Formula & Space group & Method & Remark & net magnetic moment μ [μ_B/atom] \\
\hline
RuSrBaH6 & F-43m & r²SCAN & - & 0.00 \\
AlSi2C2N & Pmn21 & r²SCAN & - & 0.00 \\
SrI2·6H2O & P321 & r²SCAN+rVV10 & - & 0.00 \\
GaSc3N & Pm-3m & r²SCAN & - & 0.00 \\
K2ZnSiTe4 & I-42m & r²SCAN & - & 0.00 \\
Ca2PrAs2Br & P-3m1 & r²SCAN+rVV10 & 4f moments left out & 0.00 \\
Au2Pd7O10 & I41 & r²SCAN & - & 0.00 \\
LuHO & Pnma & r²SCAN & - & 0.00 \\
LiCrV2S4 & P3m1 & r²SCAN & the magnetic order is undecided & 0.00 \\
L12 Fe3Ga & Pm-3m & r²SCAN & - & 1.82 \\
Ca2MgC3O9 & P-3c1 & r²SCAN & - & 0.00 \\
NbTi2 & P6/mmm & r²SCAN & - & 0.00 \\
Bi9Te & Pmma & r²SCAN+rVV10 & - & 0.00 \\
BaAg2SiO4 & I222 & r²SCANh & - & 0.00 \\
A15 niobium-germanium & - & r²SCAN & the magnetic order is undecided & 0.13 \\
CaGaO4B & Ccc2 & r²SCAN & - & 0.00 \\
CdYLa6 & P-62c & r²SCAN & - & 0.00 \\
chalcopyrite CuBS2 & - & r²SCAN+rVV10 & - & 0.00 \\
Rh6Au6Co7Ag7O26 & R-3 & r²SCAN+U & - & 0.00 \\
TaPt2FeO8 & Immm & r²SCAN+U & - & 0.00 \\
InZn2LiTe4 & Cmcm & r²SCAN & - & 0.00 \\
Zn3Ge2 & R-3c & r²SCAN & - & 0.00 \\
Dy2ScAlTeSe5 & Cm & r²SCAN+D4 & 4f moments left out & 0.00 \\
BaSrGaTaO6 & F-43m & PBE0 & - & 0.00 \\